At the r2SCAN+rVV10 level, RbKCa2Sb2 in P4mm shows an average second-order on-site IFC of Rb atoms of 21 N/m, an average second-order on-site IFC of K atoms of 15 N/m, an average second-order on-site IFC of Ca atoms of 73 N/m and an average second-order on-site IFC of Sb atoms of 67 N/m.
At the r2SCAN+U level, Na3FeO3 in P21/c shows a closest Fe–O contact distance of 1.86 Å and a closest Na–O contact distance of 2.28 Å.